r²SCAN with HSE06's shift gives amorphous Ga–Te–Se (17 at.% Ga, 24 at.% Te and 59 at.% Se) (remark: a learned potential made the glass) a refractive index at 1550 nm of 3.315.
r2SCAN meta-GGA predicts that amorphous Hf₀.₅₄Si₀.₂₄Al₀.₁₁Ti₀.₁₁Ox (remark: a learned potential made the glass) has a DC dielectric constant of 12.8.